Computed values

r2SCAN+rVV10 predicts that monoclinic RbHgPdCl₅ (space group C2/c) has a ΔEf of -1.12 eV atom⁻¹.
DFT (r2SCAN) predicts that cubic Co₈MnS₈ (space group Fm-3m) has a ΔEf of -0.44 eV atom⁻¹.
DFT (r2SCAN) gives monoclinic Sc₃SiTe₂ (space group C2/m) a ΔEf of -1.20 eV atom⁻¹.
r2SCAN+rVV10 predicts that Ga3PTe3 (space group Cm) has a ΔEf of -0.38 eV atom⁻¹.
DFT (r2SCAN) gives Ti3NTe (space group Cmcm) a ΔEf of -1.09 eV atom⁻¹.
r2SCAN+rVV10 predicts that orthorhombic K₂CuNbS₄ (space group Fddd) has a ΔEf of -1.22 eV atom⁻¹.
DFT (r2SCAN) gives orthorhombic Cu₂Se₃ (space group Fdd2) a ΔEf of -0.06 eV atom⁻¹.
DFT (r2SCAN) predicts that monoclinic Pb₄O(BO₃)(PO₄) (space group P2₁/c) has a ΔEf of -1.90 eV atom⁻¹.
r2SCAN+rVV10 predicts that monoclinic Na₃Y₂PuSe₆ (space group C2/m) has a ΔEf of -1.92 eV atom⁻¹.
DFT (r2SCAN) gives orthorhombic SrCa₅Au₆ (space group Cmmm) a ΔEf of -0.80 eV atom⁻¹.
r2SCAN+rVV10 gives monoclinic InGeF₃ (space group Cm) a ΔEf of -2.04 eV atom⁻¹.
DFT (r2SCAN) predicts that trigonal Ca₄V₂O₉ (space group P-3c1) has a ΔEf of -2.98 eV atom⁻¹.